r2SCAN run on Sr2AgO2F2 [I4/mmm] finished: Vzz(Ag) = 13.2 ×10²¹ V/m², silver electric field gradient (EFG) asymmetry parameter = 0.00, Vzz(Sr) = 0.07 ×10²¹ V/m², strontium electric field gradient (EFG) asymmetry parameter = 0.00, Sr quadrupolar coupling constant CQ (absolute value) = 0.480 MHz, highest Sr NQR frequency = 0.080 MHz
r²SCAN+rVV10 run on InScO2Cl2 [Pmm2, orthorhombic] finished: Vzz(Sc) = -2.91 ×10²¹ V/m², scandium electric field gradient (EFG) asymmetry parameter = 0.91, Sc quadrupolar coupling constant CQ (absolute value) = 15.5 MHz, highest Sc NQR frequency = 3.02 MHz, Vzz(In) = -6.14 ×10²¹ V/m², indium electric field gradient (EFG) asymmetry parameter = 0.58
r²SCAN+U+rVV10 run on TlVCl4 [I41/amd] finished: Vzz(Tl) = -3.17 ×10²¹ V/m², thallium electric field gradient (EFG) asymmetry parameter = 0.00, Vzz(V) = -1.54 ×10²¹ V/m², vanadium electric field gradient (EFG) asymmetry parameter = 0.00, V quadrupolar coupling constant CQ (absolute value) = 1.93 MHz, highest V NQR frequency = 0.414 MHz
r2SCAN run on InLa2Si2 [P4/mbm, tetragonal] finished: Vzz(La) = 9.80 ×10²¹ V/m², lanthanum electric field gradient (EFG) asymmetry parameter = 0.35, La quadrupolar coupling constant CQ (absolute value) = 48.8 MHz, highest La NQR frequency = 10.3 MHz, Vzz(In) = -9.74 ×10²¹ V/m², indium electric field gradient (EFG) asymmetry parameter = 0.00
r2SCAN run on Sc5Ir4Zn [P4/mmm] finished: Vzz(Zn) = 3.74 ×10²¹ V/m², zinc electric field gradient (EFG) asymmetry parameter = 0.00, Zn quadrupolar coupling constant CQ (absolute value) = 11.0 MHz, highest Zn NQR frequency = 3.31 MHz
r2SCAN run on Cu10LaCa [Pmmm, orthorhombic] finished: Vzz(Ca) = 2.91 ×10²¹ V/m², calcium electric field gradient (EFG) asymmetry parameter = 0.08, Ca quadrupolar coupling constant CQ (absolute value) = 2.87 MHz, highest Ca NQR frequency = 0.615 MHz, Vzz(La) = 10.3 ×10²¹ V/m², lanthanum electric field gradient (EFG) asymmetry parameter = 0.04
r2SCAN run on ZnHf4Mg [P4/mmm, tetragonal] finished: Vzz(Mg) = -0.84 ×10²¹ V/m², magnesium electric field gradient (EFG) asymmetry parameter = 0.00, Mg quadrupolar coupling constant CQ (absolute value) = 4.04 MHz, highest Mg NQR frequency = 1.21 MHz, Vzz(Zn) = -0.92 ×10²¹ V/m², zinc electric field gradient (EFG) asymmetry parameter = 0.00
r²SCAN+U+rVV10 run on FeFr4SbCl12 [P4/mmm, tetragonal] finished: Vzz(Fr) = -8.25 ×10²¹ V/m², francium electric field gradient (EFG) asymmetry parameter = 0.37, Vzz(Fe) = 0.37 ×10²¹ V/m², iron electric field gradient (EFG) asymmetry parameter = 0.00, Vzz(Sb) = -0.49 ×10²¹ V/m², antimony electric field gradient (EFG) asymmetry parameter = 0.00
r²SCAN+rVV10 run on Rb2Ag3Cl5 [C2/m] finished: Vzz(Rb) = -1.20 ×10²¹ V/m², rubidium electric field gradient (EFG) asymmetry parameter = 0.02, Rb quadrupolar coupling constant CQ (absolute value) = 3.88 MHz, highest Rb NQR frequency = 1.94 MHz
r2SCAN run on Zn3Mg3La2Ge3 [P-62m, hexagonal] finished: Vzz(La) = -7.37 ×10²¹ V/m², lanthanum electric field gradient (EFG) asymmetry parameter = 0.00, La quadrupolar coupling constant CQ (absolute value) = 36.7 MHz, highest La NQR frequency = 7.87 MHz, Vzz(Mg) = -1.00 ×10²¹ V/m², magnesium electric field gradient (EFG) asymmetry parameter = 0.48
r2SCAN run on Y3Co2Si7 [Cmmm] finished: Vzz(Co) = 0.97 ×10²¹ V/m², cobalt electric field gradient (EFG) asymmetry parameter = 0.68, Co quadrupolar coupling constant CQ (absolute value) = 9.84 MHz, highest Co NQR frequency = 2.01 MHz
r2SCAN run on Al3PdNb12 [Pmmm, orthorhombic] finished: Vzz(Pd) = 1.23 ×10²¹ V/m², palladium electric field gradient (EFG) asymmetry parameter = 0.48, Pd quadrupolar coupling constant CQ (absolute value) = 19.7 MHz, highest Pd NQR frequency = 5.66 MHz
r2SCAN run on Co2YB2 [C2/c, monoclinic] finished: Vzz(Y) = 7.04 ×10²¹ V/m², yttrium electric field gradient (EFG) asymmetry parameter = 0.03, Vzz(Co) = -3.33 ×10²¹ V/m², cobalt electric field gradient (EFG) asymmetry parameter = 0.91, Co quadrupolar coupling constant CQ (absolute value) = 33.8 MHz, highest Co NQR frequency = 6.60 MHz
r²SCAN+rVV10 run on C14H15IO4S [P-1] finished: Vzz(S) = -20.0 ×10²¹ V/m², sulfur electric field gradient (EFG) asymmetry parameter = 0.23, S quadrupolar coupling constant CQ (absolute value) = 33.5 MHz, highest S NQR frequency = 16.9 MHz, Vzz(I) = 107 ×10²¹ V/m², iodine electric field gradient (EFG) asymmetry parameter = 0.05
r²SCAN+U run on CoNi2Li3O6 [C2/m, monoclinic] finished: Vzz(Ni) = -7.74 ×10²¹ V/m², nickel electric field gradient (EFG) asymmetry parameter = 0.13, Ni quadrupolar coupling constant CQ (absolute value) = 30.3 MHz, highest Ni NQR frequency = 15.2 MHz, Vzz(Co) = 3.97 ×10²¹ V/m², cobalt electric field gradient (EFG) asymmetry parameter = 0.26
r2SCAN run on Sn2InNa6 [R-3m, rhombohedral] finished: Vzz(In) = -15.0 ×10²¹ V/m², indium electric field gradient (EFG) asymmetry parameter = 0.00, In quadrupolar coupling constant CQ (absolute value) = 280 MHz, highest In NQR frequency = 46.7 MHz, Vzz(Sn) = 13.9 ×10²¹ V/m², tin electric field gradient (EFG) asymmetry parameter = 0.00